Simulation summary

We ran SG4 on a neutral Li interstitial in Ga4NAs3 [Amm2] (32-atom cell) and found that its mean density of states in a window of roughly ±0.4 eV centred on EF is 0.129 states/eV per atom. When a (001)-oriented BeTlBr3 surface [C2/m, No. 12] (film thickness 5.4 Å) is calculated with HSE06, the valence band maximum below the vacuum level is 7.3 eV.